First-principles data

PBEsol on HSE06 geometries run on HfZrO4 (#7), Y on the Zr site (Y_Zr), polar orthorhombic phase, Hf and Zr in alternate (001) planes, charge 0, spin 1/2, about C1 symmetry, nucleus: O with 2 Hf at 2.11 to 2.16 Å, 1 Y at 2.38 Å and 1 O at 2.39 Å, with the most spin (remark: a lower, rearranged state exists) finished: isotropic ¹⁷O hyperfine coupling a = -24.4 MHz, axial ¹⁷O hyperfine coupling b (A∥ = a + 2b) = -69.7 MHz, quadrupole coupling eQVzz/h of ¹⁷O = -6.94 MHz, net spin on the atom (in its Voronoi cell) = 0.460 electrons